trigonal F2 O6 P2 Zr1 (P$\bar{3}$m1) | HSE06+D3(BJ) | enthalpy of formation -2.9 eV per atom
trigonal Bi2 Cs1 Hg4 Li1 (P3m1) | revTPSS (remark: doubtful: it includes the strain energy of another functional's geometry) | enthalpy of formation -0.1 eV per atom
tetragonal Be1 Pb4 S3 Se2 (I4/mmm) | r2SCAN+rVV10+SOC (remark: doubtful: it includes the strain energy of another functional's geometry) | enthalpy of formation -0.5 eV per atom
monoclinic Cl6 Cs1 Ta1 (C2/m) | HSE | enthalpy of formation -1.7 eV per atom [measured: Cl6 Cs1 Ta1 (phase not stated): formation enthalpy = -1410 kJ/mol, or -1.8267 eV/atom (single crystal, 298 K)]
MnFe6Ga6 (Immm) | r²SCAN | enthalpy of formation -0.2 eV per atom
trigonal Al2 B1 N2 P1 (P3m1) | r2SCAN-L | enthalpy of formation -0.8 eV per atom
orthorhombic As1 Bi1 Se1 (Pnma) | HSE (remark: doubtful: it includes the strain energy of another functional's geometry) | enthalpy of formation -0.2 eV per atom
tetragonal Ni4 Zn3 (I4/mmm) | PET-OMat-S (machine-learned potential) | enthalpy of formation -0.1 eV per atom
monoclinic Cr1 P1 Se3 (C2/m) | DFT-LDA (remark: doubtful: it includes the strain energy of another functional's geometry) | enthalpy of formation -0.2 eV per atom
CaRhPtSi2 (I-4m2) | GGA-PBEsol | enthalpy of formation -1.0 eV per atom
Li4CuBr5 (R3m) | HSE | enthalpy of formation -1.5 eV per atom
hexagonal N1 Zr1 (P$\bar{6}$2m) | MACE-MPA-0 (machine-learned potential) | enthalpy of formation -1.4 eV per atom [measured: N1 Zr1 (Fm-3m): formation enthalpy = -87 kcal/mol (298 K)]
Ti3Mo13 (Amm2) | HSE | enthalpy of formation -0.1 eV per atom
cubic Al1 Ir1 Mg1 Zr1 (F$\bar{4}$3m) | r²SCAN | enthalpy of formation -0.8 eV per atom
tetragonal In4 Li1 Y5 (P4/mmm) | PET-OMat-S (machine-learned potential) | enthalpy of formation -0.4 eV per atom
trigonal Ba2 O9 Sc1 Sr1 Ti2 (P$\bar{3}$m1) | HSE | enthalpy of formation -3.1 eV per atom